Computed values

DFT-HSE06 run on substitutional zinc (Zn_Al) near the interface in an amorphous Al2O3-on-InGaZn4O7 stack, both layers amorphous, 0.1 Å into the amorphous Al2O3 from interface 2, at a site bonded to 4 O (remark: one site in one model) finished: net spin moment, q = 0 = 1 μB, d_min of the Zn atom (bond to O, q = 0) = 1.862 Å, IAO charge on the zinc atom (q = 0) = 1.53 e, highest Hirshfeld atomic spin density, on O, q = 0 = 0.74 μB
ωB97M-V//r2SCAN+rVV10 run on B2H6 on the hydroxylated (001) facet of monoclinic-phase HfO2 bearing 7.6 bridging OH nm⁻², coverage 0.95 per nm², intact (remark: not checked against measurements; at best metastable, as a reacted form is lower in r2SCAN+rVV10) finished: ΔE_ads (negative means binding) = -0.45 eV
RPBE run on O diffusion in bulk Ir (remark: the same calculation in r2SCAN missed its lab check) finished: energy difference between substitutional O and the most stable state of O there = 0.00 eV, E(O_i) − E(most stable O state there) = 0.42 eV
DFT-HSE06 run on alpha-quartz SiO2 [P3221], C on Si's site next to Ga on Si's site, in its lowest form at each charge (remark: not checked against measurements) finished: change in defect formation energy at -1.5% volumetric strain under hydrostatic deformation, charge state -1, Fermi level at the VBM = -61 meV, change in defect formation energy at +1.5% volumetric strain under hydrostatic deformation, charge state -1, Fermi level at the VBM = 62 meV, ΔE_form (-2% biaxial strain, (001) plane, q = -1, EF at VBM) = -127 meV, ΔE_form (+2% biaxial strain, (001) plane, q = -1, EF at VBM) = 124 meV, strain-induced shift in formation energy for the lowest-energy defect orientation, uniaxial stress along [100], -1% strain, q = -1, EF = E_VBM = -62 meV, strain-induced shift in formation energy for the lowest-energy defect orientation, uniaxial stress along [100], +1% strain, q = -1, EF = E_VBM = -19 meV
HSE06-D3(BJ)//r2SCAN+rVV10 run on otherwise H-terminated diamond(001)-(2×1) surface, reaction B(CH3)3(g) → B(CH3)2* + CH3* (dissociative adsorption) at the two atoms of one dimer (bare C and bare C), 1.01 nm² cell (remark: not checked against measurements) finished: pre-reaction adsorption energy, negative when bound = -0.38 eV, reaction energy ΔE, separated reactants → product = -2.44 eV
DFT-PBEsol run on diffusion of the pair of substitutional As and a vacancy on Si sites along the (101) twin boundary in C54 TiSi2, with a the shortest axis and c the longest (remark: not checked against measurements) finished: migration energy along [010] = 1.91 eV, migration energy along [-101] = 1.87 eV, migration barrier along the easiest direction, referenced to bulk = 1.09 eV, migration barrier in the easiest direction minus the bulk's, plus the segregation energy = -0.13 eV
r2SCAN with half a core hole run on amorphous Ga-Zn oxide (Ga:Zn = 2:1), O atom (neighbours Ga at 1.81 Å (which has 4 O), Zn at 1.93 Å (4 O), Zn at 1.95 Å (4 O)), defect-free, quenched sample 7, 1 eV broadening, energy scale calibrated to ZnO's measured peak (remark: such values missed their lab check; a learned potential made the glass) finished: oxygen K-edge XAS onset (0.25 Mb cross-section threshold) = 531.87 eV, centre of gravity of the oxygen K-edge X-ray absorption spectrum over 528–548 eV = 539.17 eV, position of the 1st of 3 absorption peaks at the O K edge = 536.4 eV, photon energy of O K-edge absorption peak 2 of 3 = 540.6 eV, O K-edge photoabsorption peak location (no. 3 of 3) = 544.1 eV
DFT-r2SCAN run on Ni3Si [Pm-3m], He trapped at a vacancy of Si, He next to 12 Ni finished: Bader charge on He = -0.09 e, He Bader volume = 5.0 Å^3
DFT-HSE06 run on silicon vacancy with 4 added hydrogen atoms near the interface of Si3N4 on silicon(001), 3.8 Å into the Si from interface 1 (remark: one site in one model; not checked against measurements) finished: EB (positive = exothermic binding) from 4 atomic H, same charge +1 on both sides of the reaction = 11.37 eV
LAK on r2SCAN geometries run on amorphous InZnO_x (In/Zn = 1/2), Zn atom (bonded to 4 O at 1.95 to 2.02 Å), defect-free, quenched sample 4 (remark: such values missed their lab check; a learned potential made the glass) finished: ⁶⁷Zn NQCC (C_Q) = -11.6 MHz
RPBE on r2SCAN geometries run on single free-standing layer of hexagonal BN, one impact of a neutral 5 eV O atom, incident along the normal, aimed at a point 0.1 Å from the highest B atom, on a line that passes 0.10 Å from B at the top and 1.38 Å from N at the top, slab at 0 K, at the moment of the greatest force on the projectile (remark: not checked against measurements; one trajectory, not a mean) finished: potential energy V (zero for the slab at rest with the projectile far away) = 3.43 eV
one-shot HSE06 on r2SCAN+rVV10 orbitals and geometries run on a free-standing (100) film of 6 cation layers cut from polar orthorhombic (Pca21) ZrO2, polar axis c, 1×2 cell, bare, doped with 1 Al for Zr and 1 F for O per 51 Å² cell, dopants in the outermost cation layer (remark: not checked against measurements; the doped film is only metastable; the k-mesh can miss a band edge) finished: IP (surface near the dopants) = 9.14 eV, ionisation energy of the far face = 8.35 eV, dopant-side electron affinity = 3.92 eV, EEA at the face opposite the dopant side = 3.13 eV, calculated band gap (counting any surface states) = 5.23 eV
r2SCAN+rVV10 run on V_O–NH complex near the a-HfO2/monolayer WSe2 interface, 2.0 Å into the amorphous HfO2 from interface 1 (remark: one site in one model; one charge is only metastable; the glass itself may hold the carrier; the passivant doesn't stay bonded at the defect; the same calculation in HSE06 missed its lab check) finished: ε(0/-2) − E_VBM (monolayer WSe2) = 1.83 eV
binary-encounter-Bethe (BEB) theory on G0W0 levels//ωB97X-D3(BJ) run on gaseous GaH2(OMe), name: dihydrido(methoxo)gallium (remark: this method missed its lab check) finished: peak electron-impact TICS = 8.75 Å²
DFT-HSE06 run on an O vacancy with added N near the interface of Al2SiO5 on GaN(0001), 0.8 Å into the amorphous Al2SiO5 from interface 1, the Ga face, (0001), of GaN against Al2SiO5 (remark: one site in one model; this method missed its lab check) finished: isotropic part of the 14N hyperfine tensor at the atom with the largest spin, charge state 0 = 24.3 MHz
r2SCAN+rVV10 run on zero-bias junction of FE Hf0.5Zr0.5O2(001) (Pca2_1) with O-terminated IrO2(100) on both sides, 8 cation planes thick, ordered alloy, rutile IrO2 strained to fit the film, abrupt single-domain model, polarization counted from cubic fluorite, with 1 O added for each outermost cation at its top interface, polarized toward the top interface, planes counted from the interface that the polarization points away from (remark: not checked against measurements) finished: average cation charge from Bader analysis in cation layer 1 = 2.65 e, average cation charge from Bader analysis in cation layer 2 = 2.66 e, average cation charge from Bader analysis in cation layer 3 = 2.67 e, average cation charge from Bader analysis in cation layer 4 = 2.67 e, average cation charge from Bader analysis in cation layer 5 = 2.67 e, average cation charge from Bader analysis in cation layer 6 = 2.67 e
ωB97X-D3(BJ) run on gaseous ZrCl2F2 finished: permanent electric dipole moment (μ) = 0.12 D
DFT-r2SCAN run on amorphous Al2O3 between TaN(001) electrodes, O atom (bonded to 2 Al at 1.80 to 1.95 Å and 1 Ta at 2.12 Å; 1.9 Å into the amorphous Al2O3 from the electrode's outer plane) in a stack (remark: one small model of the interface; the stack has a lower, rebuilt form) finished: Bader partial charge q of oxygen (ground state) = -1.61 e, screening charge (electrons gained) on the core-hole atom in bands within roughly 1 eV of EF = 0.00
DFT-r2SCAN run on Mo-doped rutile GeO2 (P42/mnm) with 2.08% of the Ge sites substituted (7.5×10²⁰ cm⁻³), periodic array of neutral dopants, at the undoped r2SCAN lattice, no spin-orbit coupling (remark: not checked against measurements) finished: E − E_VBM of the second-lowest minority-spin Mo d level in the conduction band, band average = 4.16 eV, bottom of the second-lowest minority-spin Mo d level in the conduction band above the valence band edge = 4.05 eV, highest energy of the second-lowest minority-spin molybdenum d level in the conduction band above the valence-band top = 4.27 eV, occupancy of the second-lowest spin-minority Mo d band inside the conduction band = 0.0 %, Mo share of the second-lowest minority-spin Mo d level in the conduction band = 61 %
DFT-r2SCAN run on AlAs, Sn replacing Al, charge +1 finished: average net Bader charge of 4 arsenic atoms at a distance of 2.6 Å from the defect centre = -1.57 e, average net Bader charge of 11 aluminum atoms at a distance of 4.1 Å from the defect centre = 1.99 e
LAK on r2SCAN geometries run on amorphous 1:1:2 indium-gallium-zinc oxide, O atom (neighbours Ga at 1.82 Å (which has 3 O), Zn at 1.96 Å (4 O), In at 2.02 Å (4 O); 2.8 Å from the defect) at an O vacancy with one H 2.2 Å away (charge 0; as H on metal; the missing O was bonded to 2 Ga and 1 Zn; the metals nearest to the vacant site are Ga at 1.9 Å, Zn at 2.5 Å, Ga at 2.7 Å, Zn at 3.1 Å and Zn at 3.2 Å) (remark: a learned potential made the glass; this form is never the stable one in HSE06) finished: Ns↑ − Ns↓ in the atom's PAW sphere = 0.005 electrons, p-orbital spin population in the atom's PAW sphere = 0.053 electrons
HSE06-D3(BJ)//r2SCAN+rVV10 run on hydroxyl-terminated α-Al2O3(0001), 15.3 bridging OH per nm², reaction O-H* + O-WCl4* → (O)2WCl3* + HCl (later ligand exchange; following O-H* + WCl5 → O-WCl4* + HCl; the grafted W is bonded to one O of the surface), 1.37 nm² cell (remark: not checked against measurements) finished: ΔE_rxn (separated products, best site found) = 0.32 eV
rev-vdW-DF2 run on reaction Co(CO)4* → Co(CO)3* + CO* on Co/Si-terminated CoSi(100) precovered with 3.4 CO per nm², 1.17 nm² cell (remark: this method missed its lab check on clean surfaces' barriers; it may split as it lands; only an estimate, as no saddle converged) finished: activation energy (Ea) relative to the adsorbed reactant state = 0.09 eV
LC-ωPBE-D3(BJ)/SMD//B3LYP-D4 with no outer waters run on substitution of Br⁻ for H2O in [CoBr(H2O)5]⁺ to form [CoBr2(H2O)4] in aqueous solution (remark: the same calculation in ωB97M-V/SMD missed its lab check; the method's mean absolute error on like measurements is 10.4 log units) finished: base-10 logarithm of the binding constant K at 25 °C = 5.0
HISS + one-dimensional multiphonon theory with HSE06 coupling run on beta-Ga2O3, native O interstitial, net spin 0 μB at charge 0 and 1 μB at charge -1, in a metastable form at charge 0 (remark: a lower electronic state was found; one charge is never the lowest (negative U); one vibration describes it poorly; the host also self-traps holes; other routes probably dominate; such values missed their lab check badly, and real capture can be far faster) finished: hole capture cross section by direct multiphonon emission at 300 K for the defect in charge state -1 = 2.9e-17 cm²
HISS run on interstitial H near the interface of h-BN on monolayer WSe2, 3.3 Å into the h-BN from interface 2, bonded to 1 N at charge +1, bonded to 2 B at charge -1 (remark: one site in one model; includes a wider rearrangement of the stack; not converged with the cell's size; the same calculation in HSE06 missed its lab check) finished: U_eff = E(q+1) + E(q−1) − 2E(q) at q = 0 = -1.66 eV
PBEsol on rescaled r2SCAN geometries run on Cu [Fm-3m], brittle cleavage along a (111) sheet of Ag solutes occupying Cu lattice sites, 2.01 Ag per nm² or 1 per 9 primitive cells of the plane, neutral cell, cut between atomic planes 2.06 Å apart (remark: not checked against measurements) finished: change in unrelaxed cleavage energy per Ag atom with respect to the pristine crystal = -0.41 eV, rigid-block cohesive strength estimated at the separation of maximum traction in r2SCAN = 22.8 GPa, relative change in maximum cleavage stress with respect to the pristine crystal, estimated at the separation where the r²SCAN traction peaks = -4.1 %
harmonic transition-state theory on optB88-vdW//rev-vdW-DF2 run on loss of one O atom from adsorbed MoO2F2 to the Mo(110) surface, leaving MoOF2* and O*, at a CO precoverage of 10.7 per nm², 1.12 nm² cell (remark: the same calculation in rev-vdW-DF2 missed its lab check on clean surfaces' barriers; the layer rearranges into a higher form than its reference, and a lower one may exist; may be too fast, as any rise to the separated fragments isn't counted) finished: log10 of the forward rate constant in s⁻¹ at 200 °C = 0.8, log10 of the forward rate constant in s⁻¹ at 300 °C = 2.8, log10 of the forward rate constant in s⁻¹ at 400 °C = 4.3
optB86b-vdW on r2SCAN geometries run on TiSi [Pnma], solute Pd atoms, rich limits set by the pure elements or spontaneous vacancies, ignoring other compounds (remark: not checked against measurements) finished: Q_int (equilibrium, Ti-rich, from the most stable site) = 4.94 eV, Q_int (equilibrium, Si-rich, from the most stable site) = 4.24 eV
optB88-vdW//rev-vdW-DF2 run on reaction SiH3CH3* → CH3* + SiH3* on Si-terminated CoSi2(111) precovered with 5.4 CH3 per nm², 1.12 nm² cell (remark: the same calculation in rev-vdW-DF2 missed its lab check on clean surfaces' barriers; the surface itself rearranges) finished: activation energy (Ea) relative to the adsorbed reactant state = 1.87 eV, apparent activation energy relative to the gas-phase reactant = 1.42 eV
DFT-HSE06 run on cubic Y2O3 [Ia-3], H interstitial next to a native O interstitial, charge 0, spin 1/2, about C1 symmetry, nucleus: Y with 7 O at 2.25 to 2.47 Å, 2.47 Å from the atom with the most spin (remark: this charge is never the stable one) finished: Voronoi atomic spin population ρ = 0.005 electrons, p-orbital spin population in the atom's PAW sphere = 0.005 electrons, atomic d spin population ρd (PAW sphere) = 0.004 electrons, f-orbital spin population in the atom's PAW sphere = 0.003 electrons
RPBE on r2SCAN geometries run on NbB2 [P6/mmm], Be replacing Nb (remark: not checked against measurements) finished: solution energy of Be relative to bulk Be and bulk Nb = 2.33 eV